* Pt7Cu [#225], copper-site gallium, 1 out of 4: DFT-HSE06 density of states within about 0.4 eV of the Fermi level 0.834 states/eV per atom
* In6AsSb5 [#2]: DFT-r2SCAN lattice constant a 4.233 Å, lattice constant b 7.413 Å, lattice constant c 11.25 Å
* Co4PtNiAl2 [C2/m]: HSE12 density of states within about 0.4 eV of the Fermi level 0.229 states/eV per atom, spin polarisation near the Fermi level 2.13 %, largest spin moment on one atom 2.222 μB
* tetragonal LaVO4 [I41/amd], Cu substituting for V, 1 in 6: DFT-HSE06 lattice constant a 7.482 Å, lattice constant c 6.525 Å, mean distance from the doped site to its 4 nearest neighbours 1.776 Å, change in volume per atom 0.671 %
* MgPb2Sn2Se5 [#44]: DFT-PBEsol computed gap between filled and empty levels 0.000 eV
* Y3Rh2Au3, (10-10) film, about 12 Å thick (on the ordered crystal's own axes), with Ru for the outermost Rh: HISS density of states within about 0.2 eV of the Fermi level 0.357 states/eV per atom
* In3Ga4AsSb6 [#8], neutral antimony-site vacancy (site 4 of 6), 42-atom cell, chemical potentials of the pure elements: DFT-PBEsol (remark: doubtful) formation energy 2.7 eV
* Ni2InO4 [#141], nickel-site copper, 1 out of 8: DFT-r2SCAN (remark: doubtful) substitution energy 1.1 eV